crystal, space group, system, functional, remark, result
amorphous InGaZnO_x (In/Ga/Zn molar ratio 4/2/3), -, "O atom (bonded to 4 In; 3.19 Å from the defect) at interstitial H (charge +1; as a hydroxyl; nearest metals In at 2.6 Å, In at 2.6 Å, In at 2.7 Å, Ga at 2.8 Å and In at 3.0 Å)", LAK on r²SCAN geometries, such values missed their lab check; a learned potential made the glass, ¹⁷O quadrupolar coupling constant C_Q 2.65 MHz
Si0.5Ge0.5(100)(2×1) with one F per dimer atom, -, "etch step F2(g) → F (on a further Si) + F (on its neighbour Ge and a further Si), with the surface's Ge-Si parted (the first reaction of F2 near the Ge-Ge back bond of (*Ge)GeF3; once the site has reacted with 2 F2), 1.22 nm² cell", transition-state theory on HSE06-D3(BJ)//r²SCAN+rVV10, r2SCAN+rVV10 missed its lab check on barriers; another bond may react more easily; one random arrangement of the alloy; the saddle may be that of another motion, "log10 of the gas-surface reaction rate per open site in s⁻¹ at 1 Torr and 25 °C, gas phase as the initial state 2.4; log10 of the gas-surface reaction rate per open site in s⁻¹ at 1 Torr and 250 °C, gas phase as the initial state 2.8; log10 of the gas-surface reaction rate per open site in s⁻¹ at 1 Torr and 600 °C, gas phase as the initial state 3.1"
hexagonal Ru, "P63/mmc, no. 194", substitutional Ni on the Ru site at the maximum of the generalized stacking fault energy (GSFE) curve for 1/3[1-100] slip on the (0001) plane, RPBE on r²SCAN geometries, not checked against measurements; the reference site may not be converged, "ΔE_seg (site adjacent to the fault plane, nearest position, negative = segregation favored) -0.325 eV"
"aqueous conversion of [WF6]⁻ (octahedral, doublet) to [WF6(H2O)]⁻ (pentagonal bipyramidal, doublet)", -, balanced by liquid water, ωB97M-V/SMD//B3LYP-D4 with no outer waters, not checked against measurements, ΔG⦵ at 25 °C 30.7 kJ/mol
"bare Si(100), with buckled dimers (p(2×2))", -, "surface Si atom (bonded to 3 Si, and to Si of the adsorbate; 0.3 Å below the adsorbate-free surface's top heavy atom) beside reacted Si2Cl6 (split into Cl5Si2 (on Si) and Cl (on Si)), coverage 0.85 per nm²", HSE06 ΔSCF on r²SCAN+rVV10 geometries, "its lab check passed, but had no case like this; other products may be lower", "Si 2p3/2 binding energy (referenced to the vacuum level of the adsorbate-free surface, calibrated to one measured line) 104.62 eV; Si 2p3/2 chemical shift referenced to the substrate's own Si 2p3/2 line 0.32 eV"
bare C54 TiSi2(001) surface, -, "HfCl4 adsorbed on a full inhibitor layer of bis(dimethylamino)dimethylsilane (bound by SiMe2(NMe2)2 → SiC4H12N* + C2H6N*; 1.3 per nm²), less one molecule per cell,, 1.57 nm² cell, gas at 10 Pa", transition-state theory on optB88-vdW//r²SCAN+rVV10, not checked against measurements; its electronic state is in doubt; the slab has a lower form; with estimated vibrations, "log10 of the equilibrium fractional coverage by the intact molecule at 250 °C, ignoring reactions 0.0"
pyrite-type RhSe2, Pa-3, r2SCAN structure, PBEsol + Boltzmann transport with a constant mean free path, the same calculation in r2SCAN missed its lab check, apparent charge-carrier density from the modulus of the mean Hall constant at 295 K 2.88 ×10²² cm⁻³; carrier Hall mobility normalised to a mean free path of 1 nm at 295 K 1.77 cm2/V·s
gas-phase oxidative addition Ru(chd)(CO)2 + H2 → RuH2(chd)(CO)2, -, "chd: 1,3-cyclohexadiene", r²SCAN-D4//ωB97X-D3(BJ), the same calculation in ωB97M-V missed its lab check on activation energies; a lower saddle may exist, relative enthalpy ΔH of the singlet TS in step 2 of 2 at 298 K (separated reactants as zero) -46.9 kJ/mol
the aqueous cleavage of the Si-N bond of SiCl(OH)2-NHSiH3 (a cluster model of nitride with leftover Cl) by HF, -, "3 further explicit waters, etchant at 1 mol/L, associative path", ωB97M-V/SMD//B3LYP-D4, this method missed its lab check, electronic energy ΔE of the product complex referenced to the free reactants -118.3 kJ/mol
pristine W(110), -, "reaction Si(nPr)(OMe)3 → Si(nPr)(OMe)2* + OMe* (Si(nPr)(OMe)3 = trimethoxy(propyl)silane), 1.13 nm² cell", RPBE//r²SCAN+rVV10, not checked against measurements, "energy of the adsorbed products relative to the separated reactants, with surface annealing -0.66 eV"
"H-covered 4H-SiC(000-1) with bilayer steps, apart from the reacting sites", -, "reaction SiCl2(g) → SiCl2* (addition to dangling bonds; the Si atom bridges the two sites) at an atom of a step's edge and the lower terrace's nearest (bare Si and bare C), 2.62 nm² cell", r²SCAN+rVV10, one of the step's bonds has already formed, ZPE contribution to the adsorption energy of the precursor state before reaction 0.05 eV
P21/c monoclinic phase of HfO2 with Ti dopants occupying 6.25% of cation sites, -, "clamped to the polar phase's (111) plane at -1% biaxial strain, in its own lowest orientation, one quasi-random Hf30Ti2O64 cell", DFT-PBEsol, not checked against measurements; the monoclinic phase is strongly distorted, "orientationally averaged static dielectric constant, clamped cell 23.4; clamped static ε_⊥, with the long axis at approx. 55° and the twofold axis at approx. 55° to the film normal and the normal within its acute angle 21.2; direction-averaged optical permittivity 5.06; smallest principal value of ε_r^S (static) 16.2; intermediate principal static κ at fixed strain 22.8; highest principal static k value at fixed strain 31.1"
rearranged bare monoclinic HfO2(001) after replacement of 11.4 O/nm² with 2 F each, -, 1.05 nm² cell, r²SCAN+rVV10, "a rebuilt layer, which a real surface needn't reach", "energy of the highest occupied electronic state in the slab's upper half, with the vacuum level at zero -7.95 eV; CBM of the slab's upper half vs. vacuum -2.87 eV"
ZrO2:Mg (6.25 cat%) in the monoclinic P21/c phase with compensating V_O on 3.12% of sites, -, "stress-free, one quasi-random Zr30Mg2O62 cell", DFT-PBEsol, not checked against measurements, "min(a_pc, b_pc, c_pc) 5.136 Å; length of the middle pseudocubic axis 5.177 Å; largest of the three pseudocubic cell lengths 5.298 Å"
AlCl(ads) on Cu(111), -, -, RPBE//rev-vdW-DF2, the same calculation in rev-vdW-DF2 missed its lab check on binding energies, adsorption free energy in the harmonic approximation at 200 °C and 10 Pa -0.62 eV; adsorption free energy in the harmonic approximation at 300 °C and 10 Pa -0.39 eV; adsorption free energy in the harmonic approximation at 400 °C and 10 Pa -0.16 eV
"Hf(OEt)4 adsorbed on TiN(111), with a full layer of NH in the places of the next N", -, "coverage 0.68 per nm², intact", vdW-DF2, "not checked against measurements; an idealized termination; counts from the monomer, though the vapour can be largely dimers", E_ads (negative for stable adsorption) -0.51 eV